DFT results

A Ga atom (neighbours O at 1.81, 1.95 and 1.96 Å; H at 1.54 Å; nearest metal Ga at 3.11 Å; 1.54 Å from the defect) at an O vacancy holding one H (charge -1; as H on metal; the missing O was bonded to 3 Ga; nearest metals Ga at 1.9 Å, Ga at 2.2 Å, Ga at 2.5 Å, Ga at 2.5 Å and Ga at 2.9 Å) in amorphous indium gallium oxide with an atomic In:Ga ratio of 1:2 was studied in HSE06 on r2SCAN geometries (remark: such values missed their lab check; a learned potential made the glass; metals trap two of the electrons, and in HSE06 such forms are almost never as stable as charge +1; includes a lasting rearrangement of the glass), where its ⁷¹Ga NMR quadrupolar coupling parameter C_Q equals -40.1 MHz and its electric field gradient asymmetry parameter equals 0.40. A Ga atom (bonded to 4 O; 2.42 Å from the defect) at interstitial H (charge +1; as a hydroxyl; nearest metals Ga at 2.4 Å, Ga at 2.5 Å, Ga at 2.6 Å, In at 2.8 Å and Ga at 2.8 Å) in amorphous indium gallium oxide with an atomic In:Ga ratio of 1:5 was studied in r²SCAN (remark: such values missed their lab check; a learned potential made the glass), where its ⁷¹Ga NMR quadrupolar coupling parameter C_Q equals 17.7 MHz and its electric field gradient asymmetry parameter equals 0.43. Within HSE06 on r2SCAN geometries, a Ga atom (bonded to 5 O; 2.92 Å from the defect) at interstitial H (charge +1; as a hydroxyl; nearest metals Ga at 2.3 Å, Ga at 2.6 Å, Ga at 2.7 Å, Ga at 2.7 Å and Ga at 2.9 Å) in Ga₂O₃ in the amorphous state (remark: such values missed their lab check; a learned potential made the glass) is found to have a ⁷¹Ga NMR quadrupolar coupling parameter C_Q of 11.7 MHz. Within r²SCAN, a Ga atom (bonded to 4 O and 1 H; to 4 O without the defect; 2.08 Å from the defect) at an O vacancy holding one H (charge -1; as H on metal; the missing O was bonded to 2 Ga and 2 Zn; nearest metals Zn at 1.6 Å, Ga at 1.8 Å, Ga at 2.1 Å, Zn at 2.2 Å and Ga at 3.2 Å) in amorphous gallium zinc oxide with an atomic Ga:Zn ratio of 5:1 (remark: such values missed their lab check; a learned potential made the glass; metals trap two of the electrons) is found to have a ⁷¹Ga NMR quadrupolar coupling parameter C_Q of 14.7 MHz and an electric field gradient asymmetry parameter of 0.64. A Ga atom (bonded to 4 O at 1.84 to 1.88 Å) in amorphous indium gallium zinc oxide with an atomic ratio of In:Ga:Zn = 2:3:1 (quenched sample no. 8, free of defects) was studied in r²SCAN (remark: such values missed their lab check; a learned potential made the glass), where its ⁷¹Ga NMR quadrupolar coupling parameter C_Q equals 11.4 MHz and its electric field gradient asymmetry parameter equals 0.68. Within r²SCAN, a Ga atom (bonded to 5 O at 1.86 to 1.96 Å) in amorphous indium gallium zinc oxide with an atomic ratio of In:Ga:Zn = 1:2:1 (quenched sample no. 5, free of defects) (remark: such values missed their lab check; a learned potential made the glass) is found to have a ⁷¹Ga NMR quadrupolar coupling parameter C_Q of 8.0 MHz and an electric field gradient asymmetry parameter of 0.65. Within r²SCAN, a Ga atom (bonded to 5 O at 1.84 to 2.22 Å) in amorphous indium gallium zinc oxide with an atomic ratio of In:Ga:Zn = 1:4:1 (quenched sample no. 4, free of defects) (remark: such values missed their lab check; a learned potential made the glass) is found to have a ⁷¹Ga NMR quadrupolar coupling parameter C_Q of -6.5 MHz and an electric field gradient asymmetry parameter of 0.84. A Ga atom (bonded to 5 O; to 4 O without the defect; 3.77 Å from the defect) at an O vacancy (charge 0; the missing O was bonded to 2 Ga and 1 Zn; nearest metals Ga at 1.5 Å, Ga at 1.6 Å, Zn at 2.3 Å, Zn at 3.3 Å and Ga at 3.6 Å) in amorphous Ga-Zn oxide (Ga:Zn = 1:1) was studied in r²SCAN (remark: such values missed their lab check; a learned potential made the glass), where its ⁷¹Ga NMR quadrupolar coupling parameter C_Q equals -18.3 MHz and its electric field gradient asymmetry parameter equals 0.73. Within r²SCAN, a Ga atom (bonded to 4 O at 1.80 to 1.89 Å) in amorphous gallium zinc oxide with an atomic Ga:Zn ratio of 2:1 (quenched sample no. 5, free of defects) (remark: such values missed their lab check; a learned potential made the glass; the sign means little, as η is near 1) is found to have a ⁷¹Ga NMR quadrupolar coupling parameter C_Q of -15.9 MHz and an electric field gradient asymmetry parameter of 0.92. A Ga atom (bonded to 4 O; 2.70 Å from the defect) at an O vacancy (charge +2; the missing O was bonded to 2 In and 2 Zn; nearest metals Zn at 2.1 Å, In at 2.2 Å, In at 2.3 Å, Zn at 2.5 Å and Ga at 2.7 Å) in amorphous InGaZnO₄ quenched at 3 K/ps was studied in LAK on r2SCAN geometries (remark: such values missed their lab check; a learned potential made the glass; includes a lasting rearrangement of the glass), where its ⁷¹Ga NMR quadrupolar coupling parameter C_Q equals 14.6 MHz. Within r²SCAN, a Ga atom (bonded to 4 O; 3.29 Å from the defect) at an O vacancy holding one H (charge -1; as H on metal; the missing O was bonded to 1 Ga and 2 Zn; nearest metals Zn at 1.6 Å, Ga at 1.7 Å, Zn at 2.1 Å, Zn at 3.2 Å and Ga at 3.3 Å) in amorphous indium gallium zinc oxide with an atomic ratio of In:Ga:Zn = 1:1:2 (remark: such values missed their lab check; a learned potential made the glass; it may ionize in a larger cell; metals trap two of the electrons, and in HSE06 such forms are almost never as stable as charge +1) is found to have a ⁷¹Ga NMR quadrupolar coupling parameter C_Q of -17.9 MHz and an electric field gradient asymmetry parameter of 0.80.